Simulation summary

CaAl2O4 (monocalcium aluminate) (space group P63) by r2SCAN (remark: signs depend on the cell's orientation) => piezoelectric stress coefficient e14 0.00 C/m2, piezoelectric stress coefficient e15 -0.48 C/m2, piezoelectric stress coefficient e31 -0.22 C/m2, piezoelectric stress coefficient e33 -0.51 C/m2
CuMg2InSe4 (space group Cm), electron carriers by r²SCAN with spin–orbit coupling (remark: The undoped crystal's own electrons and holes change the coefficient by 10 μV/K or more up to 10¹⁸ per cm³ at 600 K and up to 10¹⁹ at 900 K, and the second set's often at heavier doping and lower temperature too. Those values hang on the gap, and on giving electrons and holes the same relaxation time. r2SCAN usually makes a gap too narrow. HSE06 gives these bands a gap of 1.02 eV) => thermoelectric power at room temperature and a carrier density of 1e+18 cm⁻³ -226 μV K⁻¹, thermoelectric power at room temperature and a carrier density of 1e+19 cm⁻³ -84 μV K⁻¹, thermoelectric power at room temperature and a carrier density of 1e+20 cm⁻³ -29 μV K⁻¹
Ca2GaRhO5 (space group Cmc21) by r2SCAN (remark: signs depend on the cell's orientation) => linear electro-optic coefficient r33 1.06 pm/V, linear electro-optic coefficient r42 -0.79 pm/V, linear electro-optic coefficient r51 0.44 pm/V, linear electro-optic coefficient r13 0.37 pm/V, linear electro-optic coefficient r23 -0.28 pm/V
YBO3 (space group R-3c) by r2SCAN => rms thermal displacement of Y atoms parallel to c at 298 K 0.072 Å, √⟨u_⊥c²⟩ of Y at 298 K 0.078 Å, rms thermal displacement of B atoms parallel to c at 298 K 0.085 Å, √⟨u_⊥c²⟩ of B at 298 K 0.073 Å, rms thermal displacement of O atoms parallel to c at 298 K 0.106 Å, √⟨u_⊥c²⟩ of O at 298 K 0.088 Å